Cu2O(100) with a bridging OH density of 5.6 nm⁻², as a model of the native oxide on Cu, reaction O-H* + CoCp2 → O-Co(C5H5)* + CpH (CoCp2 = bis(cyclopentadienyl)cobalt), 1.43 nm² cell, gas at 10 Pa by transition-state theory on rev-vdW-DF2//r2SCAN+rVV10 (remark: not checked against measurements; its electronic state is in doubt) -> log10 of the desorption rate constant of the gaseous product in s⁻¹ at 250 °C 12.7
hydroxylated alpha-Al2O3 (1-102) carrying 4.1 × 10¹⁴ terminal and 4.1 × 10¹⁴ bridging OH per cm², band of the bend of OH bonded to three Al (the lower in wavenumber of 2 such; 5 modes per cell), 1.2 nm² cell by r2SCAN+rVV10 (remark: not checked against measurements) -> IIR per cell (E ⊥ surface) 57 km/mol
chlorine abstraction from adsorbed Al(N(CH3)2)3Cl by the aluminum/cobalt-terminated (110) face of CoAl to leave Al(N(CH3)2)3 and Cl on the surface by r2SCAN+rVV10//rev-vdW-DF2 (remark: the same calculation in rev-vdW-DF2 missed its lab check; the slab's lower magnetic state isn't used) -> forward activation barrier from the adsorbed reactant 0.43 eV
hydroxylated monoclinic HfO2 (-111) facet with 2.3 terminal OH and 2.3 μ-OH groups per nm², C atom (bonded to 2 H, C and Ga; one of 2 alike) of intact adsorbed GaEt3, coverage 0.76 per nm² by HSE06 ΔSCF on r2SCAN+rVV10 geometries (remark: its lab check passed, but had no case like this) -> C 1s XPS peak position on a binding-energy scale zeroed at the adsorbate-free surface's vacuum level and calibrated with one measured line 288.31 eV
SiO2-on-silicon system with (110) substrate orientation, Si vacancy (charge +1; spin moment 1 μB; 1.0 Å into the Si from the interface; nearest its centre are O at 1.6 Å, O at 1.7 Å and Si at 1.8 Å) in a stack by PBEsol on HSE06 geometries (remark: atoms' shifts narrowly missed their lab check; one small model of the interface; atoms move off their sites) -> change in initial-state O 1s binding energy caused by the defect at one atom 3.3 Å from its centre 0.36 eV, change in initial-state Si 2p binding energy caused by the defect at one atom 3.4 Å from its centre 0.60 eV, change in initial-state O 1s binding energy caused by the defect at one atom 3.6 Å from its centre 0.59 eV, change in initial-state Si 2p binding energy caused by the defect at one atom 3.6 Å from its centre 0.51 eV, change in initial-state O 1s binding energy caused by the defect at one atom 3.7 Å from its centre 0.59 eV, mean defect-induced chemical shift of the silicon 2p binding energy (initial state, 2 atoms at 3.8 Å from the defect centre) 0.23 eV
low quartz (SiO2), phosphorus–vacancy defect pair (P_Si–V_Si), charge 0, spin 1/2, about C1 symmetry, nucleus: O with 1 O at 1.33 Å, part of the defect and with the most spin by DD-PBE0 on HSE06 geometries -> isotropic hyperfine interaction with the oxygen-17 nucleus -63.7 MHz, axial component of the ¹⁷O hyperfine tensor, (A∥ − A_iso)/2 -128 MHz, ¹⁷O quadrupole coupling constant 20.8 MHz, spin-up minus spin-down electron count in the atom's Voronoi cell 0.766 electrons
pristine Ru(0001), reaction HfCp(NMe2)3 → C11H22HfN3* + H* (by C-H scission; HfCp(NMe2)3 = (cyclopentadienyl)tris(dimethylamido)hafnium) at a full inhibitor layer of ethanol (bound by EtOH → C2H5O* + ½ H2; 5.7 per nm²), less one molecule per cell,, 1.57 nm² cell, gas at 10 Pa by transition-state theory on r2SCAN+rVV10 (remark: not checked against measurements; an unconfirmed saddle; the inhibitors move aside, over an unknown barrier; with estimated vibrations) -> log₁₀ of the Arrhenius prefactor for the surface reaction starting from the adsorbed state, in s⁻¹, at 250 °C 8.4, decadic logarithm of the rate coefficient in s⁻¹ for reaction out of the adsorbed state at 250 °C 1.7
isolated system of one neutral vanadium atom and one neutral manganese atom, lowest electronic state found, relative to the separate atoms by scalar-relativistic CCSD(T) (remark: not checked against measurements) -> energy relative to the separated atoms at R = 0.25 Å 6562.7 eV, energy relative to the separated atoms at R = 0.3 Å 4196.6 eV, energy relative to the separated atoms at R = 0.35 Å 2813.7 eV, energy relative to the separated atoms at R = 0.4 Å 1976.3 eV, energy relative to the separated atoms at R = 0.45 Å 1441.9 eV, energy relative to the separated atoms at R = 0.5 Å 1050.3 eV
amorphous In-Zn oxide (In:Zn = 1:3), O atom (neighbours Zn at 1.96 Å (which has 4 O), Zn at 2.08 Å (4 O), In at 2.12 Å (6 O), In at 2.37 Å (5 O); 2.51 Å from the defect) at interstitial H (charge -1; as H on metal; nearest metals Zn at 1.7 Å, In at 1.9 Å, Zn at 2.6 Å, Zn at 2.8 Å and Zn at 3.2 Å) by r²SCAN (remark: not checked against measurements; a learned potential made the glass; usually not the lowest form at this charge; without the cell's charged background, about 0.2 eV higher per unit of positive charge; with the core hole its sign may differ) -> initial-state contribution to the O 1s binding energy shift from the average over O atoms in the defect-free film -0.48 eV, defect-induced initial-state shift in the O 1s binding energy of the same atom -0.56 eV
gas-phase reaction BCl2(hmds) → BCl2 + hmds, hmds: bis(trimethylsilyl)amido by CCSD(T)//PBE0-D3(BJ) (remark: not checked against measurements) -> bond dissociation enthalpy at 298 K 548.6 kJ/mol
dissociative ionization of gaseous SiHCl2I into SiHClI + Cl⁺ + 2 e⁻ by electron impact by ωB97M-V//ωB97X-D3(BJ) (remark: not checked against measurements) -> 0 K thermochemical threshold energy 17.64 eV
a-InGaZnO4, O atom (neighbours Ga at 1.88 Å (which has 5 O), Zn at 1.93 Å (5 O), In at 2.13 Å (6 O)), defect-free, quenched sample 7, 1 eV broadening, energy scale calibrated to ZnO's measured peak by r2SCAN with half a core hole (remark: such values missed their lab check; a learned potential made the glass) -> O K-edge onset energy (σ = 0.25 Mb) 531.50 eV, absorption-weighted mean photon energy ⟨E⟩ at the O K edge from 528 to 548 eV 539.10 eV, O K-edge XANES peak energy (peak 1 of 4) 534.9 eV, photon energy of O K-edge absorption peak 2 of 4 538.2 eV, energy of the 3rd of 4 absorption maxima at the oxygen K edge 541.2 eV, O K-edge NEXAFS peak position (4th of 4) 547.0 eV
HCl adsorbed on GaN(0001), with OH on three in four of the top Ga atoms and H2O on the rest, coverage 0.95 per nm², reacted: split into Cl (unbound) and H (on O), 1 Cl-H bond opened by RPBE-D3//r2SCAN+rVV10 (remark: not checked against measurements; the slab has an unscreened polarization field; the surface is metastable, as it has a lower form; other products may be lower) -> reactive adsorption energy from the gas (negative if exothermic) -0.72 eV
a parallel bilayer of WS2 sliding from AbA BcB to AbA CaC stacking, under a vertical pressure of 0.5 GPa, sites lettered from the bottom, anions in capitals by rev-vdW-DF2 (remark: not checked against measurements; sensitive to the choice of valence shells) -> barrier to relative in-plane translation of the layers 18.36 meV per unit cell, interlayer slip barrier per unit interface area 2.109 meV/Å², maximum shear stress along the interlayer sliding path 583 MPa
amorphous Si3N4 with 4.3 NH2 and 4.3 NH per nm², reaction N-H* + AlMe2(OiPr) → N-AlMe2* + iPrOH (AlMe2(OiPr) = isopropoxodimethylaluminium), 1.16 nm² cell by optB88-vdW//r2SCAN+rVV10 (remark: not checked against measurements; its edge-sharing tetrahedra may be unusually reactive; one patch of a glass that a learned potential made; the slab has a lower form) -> reaction energy before product desorption, relative to the separated reactants -1.65 eV, reaction energy including product desorption, relative to the separated reactants -0.65 eV, desorption energy of the gaseous by-product 0.99 eV
Mn on Se's site in free-standing monolayer 2H-WSe2 by r2SCAN+rVV10 (remark: such values missed their lab check) -> transition level ε(+/0) measured from the VBM -0.13 eV, transition level ε(+/0) measured down from the CBM 1.83 eV, defect level ε(+1/0) with respect to the vacuum level -5.47 eV, transition level ε(0/-) measured from the VBM 1.71 eV, transition level ε(0/-) measured down from the CBM -0.01 eV, defect level ε(0/-1) with respect to the vacuum level -3.63 eV